Calculated properties

Compound, Symmetry, Theory, Result
AlY2B2, Cmmm, DFT (r2SCAN), Y 4d partial density of states at the Fermi level per eV per Y atom 0.51; Al 3p partial density of states at the Fermi level per eV per Al atom 0.20; B 2p partial density of states at the Fermi level per eV per B atom 0.19
Bi3Ba4O11, Amm2, DFT (r2SCAN), Ba 5d partial density of states at the Fermi level per eV per Ba atom 0.008; Bi 6s partial density of states at the Fermi level per eV per Bi atom 0.21; Bi 6p partial density of states at the Fermi level per eV per Bi atom 0.045; O 2p partial density of states at the Fermi level per eV per O atom 0.16
Ca2Cu2Zn, C2/c, DFT (r2SCAN), Ca 3d partial density of states at the Fermi level per eV per Ca atom 0.48; Cu 3d partial density of states at the Fermi level per eV per Cu atom 0.068; Zn 3d partial density of states at the Fermi level per eV per Zn atom 0.006
NiCoZr6, Amm2, DFT (r2SCAN), Zr 4d partial density of states at the Fermi level per eV per Zr atom 0.93; Co 3d partial density of states at the Fermi level per eV per Co atom 0.49; Ni 3d partial density of states at the Fermi level per eV per Ni atom 0.34
Y2Rh4Pt2B, I4/mmm, DFT (r2SCAN), Y 4d partial density of states at the Fermi level per eV per Y atom 0.18; Rh 4d partial density of states at the Fermi level per eV per Rh atom 1.27; Pt 5d partial density of states at the Fermi level per eV per Pt atom 0.74; B 2p partial density of states at the Fermi level per eV per B atom 0.13
Au2CaSb, Fm-3m, DFT (r2SCAN), Ca 3d partial density of states at the Fermi level per eV per Ca atom 0.31; Au 5d partial density of states at the Fermi level per eV per Au atom 0.094; Sb 5s partial density of states at the Fermi level per eV per Sb atom 0.073; Sb 5p partial density of states at the Fermi level per eV per Sb atom 0.69
Zr5SnGe2, I4/mcm, DFT (r2SCAN), Zr 4d partial density of states at the Fermi level per eV per Zr atom 1.21; Sn 5s partial density of states at the Fermi level per eV per Sn atom 0.014; Sn 5p partial density of states at the Fermi level per eV per Sn atom 0.12; Ge 4s partial density of states at the Fermi level per eV per Ge atom 0.016; Ge 4p partial density of states at the Fermi level per eV per Ge atom 0.18
MoTi3C4, R-3m, DFT (r2SCAN), Ti 3d partial density of states at the Fermi level per eV per Ti atom 0.27; Mo 4d partial density of states at the Fermi level per eV per Mo atom 0.52; C 2p partial density of states at the Fermi level per eV per C atom 0.14
InY2La, P4/mmm, DFT (r2SCAN), La 5d partial density of states at the Fermi level per eV per La atom 0.59; La 4f partial density of states at the Fermi level per eV per La atom 0.082; Y 4d partial density of states at the Fermi level per eV per Y atom 0.63; In 5s partial density of states at the Fermi level per eV per In atom 0.015; In 5p partial density of states at the Fermi level per eV per In atom 0.32
IrNiYGe2, P4/nmm, DFT (r2SCAN), Y 4d partial density of states at the Fermi level per eV per Y atom 0.49; Ni 3d partial density of states at the Fermi level per eV per Ni atom 0.36; Ir 5d partial density of states at the Fermi level per eV per Ir atom 0.28; Ge 4s partial density of states at the Fermi level per eV per Ge atom 0.036; Ge 4p partial density of states at the Fermi level per eV per Ge atom 0.20
Ir3Pd, I4/mmm, DFT (r2SCAN), Ir 5d partial density of states at the Fermi level per eV per Ir atom 1.15; Pd 4d partial density of states at the Fermi level per eV per Pd atom 0.92
BaPd2InGa, P4/nmm, DFT (r2SCAN), Ba 5d partial density of states at the Fermi level per eV per Ba atom 0.52; Pd 4d partial density of states at the Fermi level per eV per Pd atom 0.24; In 5s partial density of states at the Fermi level per eV per In atom 0.071; In 5p partial density of states at the Fermi level per eV per In atom 0.79; Ga 4s partial density of states at the Fermi level per eV per Ga atom 0.087; Ga 4p partial density of states at the Fermi level per eV per Ga atom 0.52
Pd9In2Sn, P4/mmm, DFT (r2SCAN), Pd 4d partial density of states at the Fermi level per eV per Pd atom 0.65; In 5s partial density of states at the Fermi level per eV per In atom 0.20; In 5p partial density of states at the Fermi level per eV per In atom 0.18; Sn 5s partial density of states at the Fermi level per eV per Sn atom 0.14; Sn 5p partial density of states at the Fermi level per eV per Sn atom 0.24
GaZnNi, Amm2, DFT (r2SCAN), Ni 3d partial density of states at the Fermi level per eV per Ni atom 0.54; Zn 3d partial density of states at the Fermi level per eV per Zn atom 0.010; Ga 4s partial density of states at the Fermi level per eV per Ga atom 0.049; Ga 4p partial density of states at the Fermi level per eV per Ga atom 0.40
ordered PdSn0.5Ge0.5, Pmn2_1, DFT (r2SCAN), Pd 4d partial density of states at the Fermi level per eV per Pd atom 0.15; Sn 5s partial density of states at the Fermi level per eV per Sn atom 0.068; Sn 5p partial density of states at the Fermi level per eV per Sn atom 0.25; Ge 4s partial density of states at the Fermi level per eV per Ge atom 0.080; Ge 4p partial density of states at the Fermi level per eV per Ge atom 0.26
PbPdNa, Fmmm, DFT (r2SCAN), Pd 4d partial density of states at the Fermi level per eV per Pd atom 0.30; Pb 6s partial density of states at the Fermi level per eV per Pb atom 0.054; Pb 6p partial density of states at the Fermi level per eV per Pb atom 0.68